Calculated properties

Formula & Symmetry & System & Functional & Remark & E_f [eV] \\
\hline
AlGa3Ca & I4mm & neutral Ga antisite on the Al site (GaAl), 25-site supercell, all Δμ = 0 relative to the elemental phases & GGA-PBEsol & - & -0.28 \\
Ta2TiK3O9 & P-3m1 & neutral O vacancy defect (VO) (next to 1 Ta and 1 Ti), 30-site supercell, all Δμ = 0 relative to the elemental phases & GGA-PBEsol & - & 0.16 \\
TiMnO4 & P2/c & neutral Ti vacancy, 24-atom cell, from the pure elements & GGA-PBEsol & not the ground state & 11.35 \\
Ti5ZrC6 & P-3m1 & neutral Ti vacancy defect (VTi) (site 3 of 3), 48-site supercell, all Δμ = 0 relative to the elemental phases & GGA-PBEsol & doubtful: the cell's symmetry or starting geometry may have kept it from a lower structure & 9.49 \\
Cu2Pt9Mo & P4/mmm & neutral Pt vacancy defect (VPt) (site 1 of 4), 48-site supercell, all Δμ = 0 relative to the elemental phases & GGA-PBEsol & - & 1.63 \\
Ca2MgCu2 & P-3m1 & neutral H interstitial, 30-atom cell, from the pure elements & LDA & doubtful: it includes the strain energy of another functional's geometry & -0.74 \\
SnHf2Se5Te & Cm & neutral Sn self-interstitial (Sn_i), 27-site supercell, all Δμ = 0 relative to the elemental phases & r2SCAN+rVV10 & doubtful: it includes the strain energy of another functional's geometry & 0.17 \\
AlTi2 & P6_3/mmc & neutral Ti vacancy defect (VTi) (14-fold site), Al-rich case, periodic cell with 36 atoms & LDA & doubtful: it includes the strain energy of another functional's geometry & 1.98 \\